First-principles data

[one-shot HSE06 on r2SCAN+rVV10 orbitals and geometries] unsupported r-HfO2(111) film (R3, 5 cation layers), 5.1 × 5.1 × 5.1 Å cell setting, extra F⁻ on the positive side and F in place of O on the negative side, 1 each per 44 Å² cell (remark: not checked against measurements; it may have no barrier to the lower form; rough, as the bare film leaves this phase; only metastable): energy change from the bare film (per pair of charges put on the faces, taking up HF and giving off H2O, negative if favorable) = -2.173 eV
[one-shot HSE06 on r2SCAN+rVV10 orbitals and geometries] polar o-phase (Pca21) Hf0.5Zr0.5O2 (011) film with 8 layers of metal ions and vacuum on both sides, polar axis c, Hf and Zr in alternate planes, at -1.5% biaxial strain, with 1 × (OH⁻ added on the positive face and H⁺ added on the negative face) per 36 Å² cell (remark: not checked against measurements; rough, as the bare film leaves this phase): energy change from the bare film (per pair of charges put on the faces, taking up H2O, negative if favorable) = -0.658 eV
[r2SCAN on r2SCAN+rVV10 geometries] a free-standing (111) film of 8 cation layers cut from polar orthorhombic (Pca21) ZrO2, polar axis c, with 4 H2O taken up on each face per 46 Å² cell (remark: the same calculation in r2SCAN+rVV10 missed its lab check; includes the effect of the field from its faces' net charge): energy change from the bare film (per H2O taken up, negative if favorable) = -1.119 eV